r²SCAN+U shifted to the HSE06 gap predicts that beta-TiNaP2O7 has a n(0) of 1.66, an ε∞ of 2.75, an index of refraction at 589 nm of 1.68, a long-wavelength Δn of 0.028, an optical anisotropy Δn (589 nm) of 0.030 and an Abbe number Vd of 45.
r²SCAN shifted to the HSE06 gap gives InFeCu2S4 in I-42m, #121 a n(0) of 3.10, an ε∞ of 9.59, an index of refraction at 589 nm of 4.30, a long-wavelength Δn of 0.210, an optical anisotropy Δn (589 nm) of 0.739 and a direct absorption onset at α = 1 μm⁻¹ of 1.45 eV.
r²SCAN shifted to the HSE06 gap gives V2BaO6 in C2/m, #12 a n(0) of 2.17, an ε∞ of 4.72, an index of refraction at 589 nm of 2.26, a long-wavelength Δn of 0.124, an optical anisotropy Δn (589 nm) of 0.139 and an Abbe number Vd of 18.
r²SCAN shifted to the HSE06 gap predicts that Ba5Gd8Zn4O21 in I4/m has a n(0) of 2.01, an ε∞ of 4.05, an index of refraction at 589 nm of 2.05, a long-wavelength Δn of 0.014, an optical anisotropy Δn (589 nm) of 0.015 and an Abbe number Vd of 39.
r²SCAN+U+rVV10 shifted to the HSE06 gap predicts that CsK2MnBr5 in I4/mcm has a n(0) of 1.73, an ε∞ of 2.98, an index of refraction at 589 nm of 1.76, a long-wavelength Δn of 0.019, an optical anisotropy Δn (589 nm) of 0.021 and an Abbe number Vd of 34.
r²SCAN shifted to the HSE06 gap predicts that CuIn2PS2 in I-4m2 has a n(0) of 2.86, an ε∞ of 8.16, an index of refraction at 589 nm of 3.00, a long-wavelength Δn of 0.110, an optical anisotropy Δn (589 nm) of 0.047 and a direct absorption onset at α = 1 μm⁻¹ of 1.01 eV.
r²SCAN shifted to the HSE06 gap predicts that BiLi6RbO6 in R-3m, #166 has a n(0) of 1.85, an ε∞ of 3.42, an index of refraction at 589 nm of 1.90, a long-wavelength Δn of 0.043, an optical anisotropy Δn (589 nm) of 0.041 and an Abbe number Vd of 21.
r²SCAN shifted to the HSE06 gap gives BaPt2S4 in P21/m a n(0) of 2.82, an ε∞ of 7.98, an index of refraction at 589 nm of 3.19, a long-wavelength Δn of 0.225, an optical anisotropy Δn (589 nm) of 0.446 and a direct absorption onset at α = 1 μm⁻¹ of 2.31 eV.
r²SCAN+rVV10 shifted to the HSE06 gap gives Pd2CsTe3 in P-3m1, #164 a n(0) of 3.65, an ε∞ of 13.3, an index of refraction at 589 nm of 4.03, a long-wavelength Δn of 1.199, an optical anisotropy Δn (589 nm) of 1.092 and a direct absorption onset at α = 1 μm⁻¹ of 1.01 eV.
r²SCAN shifted to the HSE06 gap predicts that Gd2GeO5 in P2_1/c, #14 has a n(0) of 1.92, an ε∞ of 3.67, an index of refraction at 589 nm of 1.94, a long-wavelength Δn of 0.028, an optical anisotropy Δn (589 nm) of 0.030 and an Abbe number Vd of 46. Measurements on it find a refractive index of 1.941.
r²SCAN shifted to the HSE06 gap predicts that ZnCa2SrF8 in P2/m, #10 has a n(0) of 1.48, an ε∞ of 2.20, an index of refraction at 589 nm of 1.49, a long-wavelength Δn of 0.011, an optical anisotropy Δn (589 nm) of 0.012 and an Abbe number Vd of 98.
r²SCAN+U shifted to the HSE06 gap gives FeNiGdBaO5 in P4mm, #99 a n(0) of 2.15, an ε∞ of 4.64, an index of refraction at 589 nm of 2.24, a long-wavelength Δn of 0.007, an optical anisotropy Δn (589 nm) of 0.008 and a direct absorption onset at α = 1 μm⁻¹ of 2.79 eV.